Computed values

## short-circuited TiN(111)/Hf0.5Zr0.5O2(001)/TiN(111) capacitor with a polar Pca2_1 film and Ti-terminated electrodes, 8 cation planes thick, ordered alloy, rock-salt TiN strained to fit the film, abrupt single-domain model, polarization counted from cubic fluorite, with Ta in place of all the outermost cations and 1/2 O added for each outermost cation at its top interface, at the bottom electrode
LDA on r2SCAN+rVV10 geometries results
remark: the same calculation in r2SCAN+rVV10 missed its lab check; includes any change in the interface's bonding
n-type SBH difference between polarization states (away from minus toward the electrode): 0.46 eV

## wurtzite Al0.67Sc0.33N(0001) film sandwiched between two Mo(110) electrodes under short-circuit boundary conditions, 8 cation planes thick, ordered alloy with zigzag chains of the rarer cation, bcc Mo strained to fit the film, abrupt single-domain model, with 1/3 N added for each outermost cation at its top interface, at the bottom electrode
PBEsol on r2SCAN+rVV10 geometries results
remark: the same calculation in r2SCAN+rVV10 missed its lab check; an electrode reconstructed; includes any change in the interface's bonding
n-type SBH difference between polarization states (away from minus toward the electrode): -0.34 eV

## shorted capacitor of wurtzite Al0.67Sc0.33N (0001) on Pt(111) and under W-ended WN(0001), 8 cation planes thick, ordered alloy with zigzag chains of the rarer cation, fcc Pt and NiAs-type WN strained to fit the film, abrupt single-domain model, at the top electrode
r2SCAN+rVV10 results
remark: this method missed its lab check; includes any change in the interface's bonding
n-type SBH difference between polarization states (away from minus toward the electrode): -0.74 eV
effective screening length: -0.030 Å

## short-circuited RuO2(100)/Hf0.5Zr0.5O2(001)/RuO2(100) capacitor with a polar Pca2_1 film and O-terminated electrodes, 8 cation planes thick, ordered alloy, rutile RuO2 strained to fit the film, abrupt single-domain model, polarization counted from cubic fluorite, with 1/2 N added for each outermost cation at its top interface, at the bottom electrode
spin-polarized r2SCAN+rVV10 on geometries relaxed without spin results
remark: the same calculation in r2SCAN+rVV10 missed its lab check; sensitive to spin; includes any change in the interface's bonding
n-type SBH difference between polarization states (away from minus toward the electrode): 1.82 eV

## a shorted capacitor of polar (Pca21) ZrO2 (001) between RhAl(110) electrodes, 8 cation planes thick, CsCl-type RhAl strained to fit the film, abrupt single-domain model, polarization counted from cubic fluorite
PBEsol with a finer k-mesh on r2SCAN+rVV10 geometries results
remark: the same calculation in r2SCAN+rVV10 missed its lab check; includes any change in the interface's bonding
n-type SBH difference between polarization states (away from minus toward the electrode): -0.44 eV

## short-circuited metal-insulator-metal stack of hexagonal wurtzite GaN(0001) with RuO2-terminated SrRuO3(001) on both sides, thickness 8 cation planes, cubic perovskite SrRuO3 lattice-matched to the film, single-domain
LDA on r2SCAN+rVV10 geometries results
remark: the same calculation in r2SCAN+rVV10 missed its lab check; an electrode reconstructed; an interface reacted; a band edge may be pinned at the Fermi level; includes any change in the interface's bonding
n-type SBH difference between polarization states (away from minus toward the electrode): 1.09 eV

## shorted FeCAP made of (001)-oriented Pca21 Hf0.5Zr0.5O2 and W(110) electrodes, 8 cation planes thick, ordered alloy, bcc W strained to fit the film, abrupt single-domain model, polarization counted from cubic fluorite, with Al in place of all the outermost cations and 1/2 O removed for each outermost cation at its top interface, at the top electrode
RPBE on r2SCAN+rVV10 geometries results
remark: the same calculation in r2SCAN+rVV10 missed its lab check; includes any change in the interface's bonding
n-type SBH difference between polarization states (away from minus toward the electrode): 0.74 eV

## short-circuited capacitor of tetragonal P4mm PbZr0.5Ti0.5O3(001) with TiC(001) electrodes, 16 cation planes thick, ending in (Zr,Ti)O2 below and PbO above, ordered alloy, rock-salt TiC strained to fit the film, abrupt single-domain model, at the top electrode
RPBE on r2SCAN+rVV10 geometries results
remark: the same calculation in r2SCAN+rVV10 missed its lab check; the electrode is strained by up to 7.7%; carriers spilled into the film in r2SCAN+rVV10, so barriers and fields reflect a pinned band edge, not the interface; includes any change in the interface's bonding
n-type SBH difference between polarization states (away from minus toward the electrode): 1.58 eV